C7H6P2 (space group P21) | MS0 (remark: doubtful: it includes the strain energy of another functional's geometry) | formation energy from the elements 0.00 eV per atom
orthorhombic ordered SnZnTe0.75Se1.25 (space group Cmm2), ordering with Cmm2 symmetry, 42% of pairs unlike | rev-vdW-DF2 | formation energy from the elements -0.36 eV per atom
rhombohedral CaSn2 (space group R-3m) | RPA@r²SCAN | formation energy from the elements -0.49 eV per atom
cubic ordered Hf0.5Ti0.5F3 (space group Fm-3m) | WC (remark: doubtful: it includes the strain energy of another functional's geometry) | formation energy from the elements -3.39 eV per atom
triclinic Rb2GeBr3Cl2I (space group P1) | r2SCAN (remark: doubtful: it includes the strain energy of another functional's geometry) | formation energy from the elements -1.38 eV per atom
3R-Nb2CS2 | MACE-MPA-0 (machine-learned potential) (remark: doubtful: it includes the strain energy of another functional's geometry) | formation energy from the elements -0.89 eV per atom
Ti2IrPtCu2Al2 (space group P-4m2) | PBEsol | formation energy from the elements -0.69 eV per atom
Ti2TaAlIr4Pt8 (space group Fmm2) | r2SCAN | formation energy from the elements -0.79 eV per atom